Simulation summary

PBEsol predicts that tetragonal USbS (No. 129) has a cell parameter a of 3.997 Å, a lattice constant c of 8.225 Å, a volumetric mass density of 9.903 g cm⁻³, a mean distance to the closest neighbouring atom of 2.731 Å and a minimum interatomic distance of 2.684 Å. In experiments on it, a = 3.937, c = 8.53 Å (ZrSiS type).
r2SCAN gives N_P (site 2 of 4) in monoclinic In7P4AsSb2 (No. 8) (substitution level 1/12) a cell parameter a of 18.72 Å, a length of lattice vector b of 4.284 Å, a lattice constant c of 10.53 Å, an avg. dopant–NN distance (4 neighbors) of 2.246 Å and a ΔV/V (per-atom volumes) of -2.093 %.
r2SCAN predicts that Cd_Cu in CsCl-type PdCu (substitution level 1/16) has a cell parameter a of 2.997 Å, an avg. dopant–NN distance (8 neighbors) of 2.670 Å and a ΔV/V (per-atom volumes) of 1.770 %.
r2SCAN gives Y3C (Immm) a cell parameter a of 3.614 Å, a length of lattice vector b of 5.016 Å, a lattice constant c of 11.42 Å, a volumetric mass density of 4.472 g cm⁻³, a mean distance to the closest neighbouring atom of 2.482 Å and a minimum interatomic distance of 2.473 Å.
r2SCAN predicts that Ge_P in monoclinic Ga3AlP2Sb2 (No. 5) (substitution level 1/8) has a cell parameter a of 13.01 Å, a length of lattice vector b of 5.797 Å, a lattice constant c of 5.796 Å, an avg. dopant–NN distance (4 neighbors) of 2.450 Å and a ΔV/V (per-atom volumes) of 0.850 %.
PBEsol gives Sn substituting for Fe in epsilon-FeSi (P213) (3.12% Sn) a cell parameter a of 4.431 Å, an avg. dopant–NN distance (13 neighbors) of 2.639 Å and a ΔV/V (per-atom volumes) of 1.893 %.
r2SCAN gives Hf substituting for Zr in Sr2ZrAlO6 (Fm-3m) (1 in 4) a cell parameter a of 7.925 Å, an avg. dopant–NN distance (6 neighbors) of 2.060 Å and a ΔV/V (per-atom volumes) of -0.244 %.
r2SCAN gives Ga_Zn (site 1 of 3) in rhombohedral HgZn5Te6 (No. 146) (substitution level 1/10) a cell parameter a of 7.613 Å, a lattice constant c of 21.55 Å, an avg. dopant–NN distance (4 neighbors) of 2.783 Å and a ΔV/V (per-atom volumes) of 1.559 %.